Computed values

Within r2SCAN+rVV10, AsSe (P-3m1, No. 164) is found to have an elastic stiffness constant C11 of 121 GPa, an elastic stiffness constant C12 of 32.4 GPa, an elastic stiffness constant C13 of 24.8 GPa, an elastic stiffness constant C33 of 32.2 GPa, an elastic stiffness constant C44 of 20.9 GPa and an elastic stiffness constant C14 of 11.4 GPa.
Within r²SCAN, In6MgZr5 (C2/m, No. 12) is found to have an elastic stiffness constant C11 of 184 GPa, an elastic stiffness constant C12 of 56.7 GPa, an elastic stiffness constant C13 of 39.8 GPa, an elastic stiffness constant C22 of 158 GPa, an elastic stiffness constant C23 of 62.1 GPa and an elastic stiffness constant C33 of 175 GPa.
Within r²SCAN, Ba2HfO6Y (Fm-3m, No. 225) is found to have an elastic stiffness constant C11 of 262 GPa, an elastic stiffness constant C12 of 60.9 GPa and an elastic stiffness constant C44 of 52.9 GPa.
Ag3IrF6 (P21/c) was studied in r²SCAN, where its elastic stiffness constant C46 equals -4.1 GPa.
Ni2Sb3Te (Pm, No. 6) was studied in r²SCAN, where its elastic stiffness constant C11 equals 133 GPa, its elastic stiffness constant C12 equals 78.7 GPa, its elastic stiffness constant C13 equals 60.5 GPa, its elastic stiffness constant C22 equals 142 GPa, its elastic stiffness constant C23 equals 43.3 GPa and its elastic stiffness constant C33 equals 186 GPa.
AgGeLaTe3 (P21/m, No. 11) was studied in r2SCAN+rVV10, where its elastic stiffness constant C44 equals 21.1 GPa, its elastic stiffness constant C55 equals 17.5 GPa, its elastic stiffness constant C66 equals 45.7 GPa, its elastic stiffness constant C15 equals -8.2 GPa, its elastic stiffness constant C25 equals -2.0 GPa and its elastic stiffness constant C35 equals -8.9 GPa.
Within r²SCAN, Gd3ONSe2 (C2/m) is found to have an elastic stiffness constant C44 of 54.7 GPa, an elastic stiffness constant C55 of 26.7 GPa, an elastic stiffness constant C66 of 49.7 GPa, an elastic stiffness constant C15 of 11.7 GPa, an elastic stiffness constant C25 of 9.6 GPa and an elastic stiffness constant C35 of 23.6 GPa.
C12H8N2O5 (C2/c, No. 15) was studied in r2SCAN+rVV10, where its elastic stiffness constant C11 equals 15.1 GPa, its elastic stiffness constant C12 equals 11.1 GPa, its elastic stiffness constant C13 equals 15.9 GPa, its elastic stiffness constant C22 equals 18.2 GPa, its elastic stiffness constant C23 equals 8.4 GPa and its elastic stiffness constant C33 equals 21.4 GPa.
C3Mo2V2 (C2/m, No. 12) was studied in r²SCAN, where its elastic stiffness constant C11 equals 487 GPa, its elastic stiffness constant C12 equals 157 GPa, its elastic stiffness constant C13 equals 164 GPa, its elastic stiffness constant C22 equals 474 GPa, its elastic stiffness constant C23 equals 94.9 GPa and its elastic stiffness constant C33 equals 526 GPa.
Within r²SCAN, Rh4Sc4Y3 (Immm, No. 71) is found to have an elastic stiffness constant C11 of 109 GPa, an elastic stiffness constant C12 of 86.9 GPa, an elastic stiffness constant C13 of 80.2 GPa, an elastic stiffness constant C22 of 118 GPa, an elastic stiffness constant C23 of 69.3 GPa and an elastic stiffness constant C33 of 146 GPa.
Within r²SCAN, Au3CaMg2 (P4/mmm, No. 123) is found to have an elastic stiffness constant C11 of 96.4 GPa, an elastic stiffness constant C12 of 62.1 GPa, an elastic stiffness constant C13 of 62.3 GPa, an elastic stiffness constant C33 of 133 GPa, an elastic stiffness constant C44 of 37.0 GPa and an elastic stiffness constant C66 of 46.3 GPa.
ZnZr6N3 (P21/m) was studied in r²SCAN, where its elastic stiffness constant C11 equals 257 GPa, its elastic stiffness constant C12 equals 92.6 GPa, its elastic stiffness constant C13 equals 89.3 GPa, its elastic stiffness constant C22 equals 320 GPa, its elastic stiffness constant C23 equals 83.3 GPa and its elastic stiffness constant C33 equals 243 GPa.